First-principles data

Crystal & Case & Functional & Remark & Result \\
\hline
amorphous InGaZnO$_{4}$ with one O atom replaced by N & charge +1, as N bonded to an O, with O bonded to Ga at 1.98 Å, In at 2.07 Å, In at 2.37 Å, and N bonded to Zn at 2.08 Å, In at 2.12 Å, In at 2.17 Å, In at 2.61 Å & DFT-r2SCAN & a learned potential made the glass; the holes would rather be in the valence band & length of the O–N bond 1.621 Å; wavenumber of the highest harmonic normal mode of the defect in a frozen host 668 cm-1; Bader partial charge on that oxygen -0.94 e; Bader partial charge on that nitrogen -0.92 e \\
amorphous SiO$_{2}$ film surface with an areal OH density of 4.1/nm² & reaction O-[C3H9Si]* + Hf(NEtMe)4 → O-Hf(NEtMe)3* + [C3H9Si]NEtMe (Hf(NEtMe)4 = tetrakis(ethylmethylamido)hafnium) at a full inhibitor layer of (dimethylamino)trimethylsilane (bound by SiMe3(NMe2) + H* → SiC3H9* + C2H7N; 2.8 per nm²), 1.45 nm² supercell & HSE06-D3(BJ)//r²SCAN+rVV10 & not checked against measurements; one patch of a glass that a learned potential made; the slab has a lower form & ΔE$_{rxn}$ (separated reactants → adsorbed products) -0.23 eV; reaction energy from the separated reactants to the separated products -0.26 eV \\
gaseous Me2S2 & name: dimethyl disulfide & ωB97X-D3(BJ) & - & E$_{ZPE}$ 2.130 eV \\
dissociation of adsorbed CH$_{2}$CHOH into adsorbed CH$_{2}$COH and H on Ni(111) & - & r²SCAN+rVV10//rev-vdW-DF2 & not checked against measurements & surface reaction energy ΔE, each adsorbate in its own cell -0.10 eV \\